Computed values

r2SCAN meta-GGA gives AgCrZrSe4 [Imma] an elastic constant (C11) of 95.5 GPa, an elastic constant (C12) of 44.6 GPa, an elastic constant (C13) of 56.2 GPa, an elastic constant (C22) of 114 GPa, an elastic constant (C23) of 58.9 GPa and an elastic constant (C33) of 80.9 GPa.

r2SCAN meta-GGA predicts that AgCu2PS4 [Pmn21] has an elastic constant (C11) of 113 GPa, an elastic constant (C12) of 61.6 GPa, an elastic constant (C13) of 55.1 GPa, an elastic constant (C22) of 111 GPa, an elastic constant (C23) of 48.2 GPa and an elastic constant (C33) of 145 GPa.

r2SCAN meta-GGA predicts that Na3In2(PO4)3 [C2/c] has an elastic constant (C46) of 3.0 GPa.

r2SCAN meta-GGA gives Sr2PtO4 [Pbam] an elastic constant (C11) of 164 GPa, an elastic constant (C12) of 97.5 GPa, an elastic constant (C13) of 48.1 GPa, an elastic constant (C22) of 158 GPa, an elastic constant (C23) of 71.7 GPa and an elastic constant (C33) of 255 GPa.

r2SCAN+rVV10 predicts that La4B2CI5 [C2/m] has an elastic constant (C11) of 30.2 GPa, an elastic constant (C12) of 11.7 GPa, an elastic constant (C13) of 25.1 GPa, an elastic constant (C22) of 94.2 GPa, an elastic constant (C23) of 15.3 GPa and an elastic constant (C33) of 40.6 GPa.

r2SCAN+rVV10 gives C28H26Cu2N6S4 [P-1] an elastic constant (C24) of -1.8 GPa, an elastic constant (C25) of -1.5 GPa, an elastic constant (C26) of 5.3 GPa, an elastic constant (C34) of -6.1 GPa, an elastic constant (C35) of -9.5 GPa and an elastic constant (C36) of 2.8 GPa.

r2SCAN meta-GGA gives YMnFeP2 [I-4m2] an elastic constant (C11) of 236 GPa, an elastic constant (C12) of 54.8 GPa, an elastic constant (C13) of 61.5 GPa, an elastic constant (C33) of 86.0 GPa, an elastic constant (C44) of 86.5 GPa and an elastic constant (C66) of 92.4 GPa.

r2SCAN+U predicts that YMnGeO5 [P-1] has an elastic constant (C11) of 230 GPa, an elastic constant (C12) of 108 GPa, an elastic constant (C13) of 82.2 GPa, an elastic constant (C22) of 256 GPa, an elastic constant (C23) of 94.6 GPa and an elastic constant (C33) of 250 GPa.